GGA-PBEsol predicts that monoclinic Ag2InYSr2Se6 [Cm] has a direction-averaged hole mass mh (harmonic mean) of 0.226 m_0, a Hill-averaged shear modulus GH of 22.62 GPa, a VRH Young's modulus of 59.77 GPa, an isotropic Poisson ratio (VRH) of 0.321 and a longitudinal sound speed in the polycrystalline material of 3.796 km/s.
r²SCAN gives monoclinic AlGaInSb2As [Cc] a direction-averaged hole mass mh (harmonic mean) of 0.116 m_0, a highest Γ-point phonon frequency of the simulation cell of 331.4 cm-1 and an alloy formation enthalpy from the Cc parent compounds InGaAlAs3 and InGaAlSb3 of 9.173 meV/atom.
LAK predicts that trigonal InRbGeBr6 [P312] (remark: doubtful: it relaxed to a cell whose proportions differ from the given one's by over 8%) has a direction-averaged hole mass mh (harmonic mean) of 4.216 m_0.
r²SCAN predicts that Y5GaN6 [P2/m] has a direction-averaged hole mass mh (harmonic mean) of 0.417 m_0.
WC gives trigonal Na3H2F [P-3m1] (remark: doubtful) a direction-averaged hole mass mh (harmonic mean) of 2.152 m_0.
r²SCAN gives In2Ga2Al2Sb5As [P1] a direction-averaged hole mass mh (harmonic mean) of 0.105 m_0, a highest Γ-point phonon frequency of the simulation cell of 324.8 cm-1 and an alloy formation enthalpy from the Cc parent compounds InGaAlAs3 and InGaAlSb3 of 8.190 meV/atom.
GGA-PBEsol gives rhombohedral PtKRbH2 [R3m] (remark: doubtful) a direction-averaged hole mass mh (harmonic mean) of 8.821 m_0.
r²SCAN gives monoclinic Rb4Cs2OTe2 [C2/m] (remark: doubtful) a direction-averaged hole mass mh (harmonic mean) of 4.700 m_0.
r2SCAN+D3(BJ) predicts that monoclinic GeSe2O8 [C2/m] (remark: doubtful) has a direction-averaged hole mass mh (harmonic mean) of 3.550 m_0.
OFR2 predicts that monoclinic NbLuS4 [P2/c] has a direction-averaged hole mass mh (harmonic mean) of 0.432 m_0.
LDA gives orthorhombic SnAu2SSe2 [Cmc21] a direction-averaged hole mass mh (harmonic mean) of 0.931 m_0.
r²SCAN predicts that monoclinic BiLaNa2Te3S [Pm] has a direction-averaged hole mass mh (harmonic mean) of 0.581 m_0, a highest Γ-point phonon frequency of the simulation cell of 215.0 cm-1 and an alloy formation enthalpy from the P2/m parent compounds Na2LaBiTe4 and Na2LaBiS4 of 5.181 meV/atom.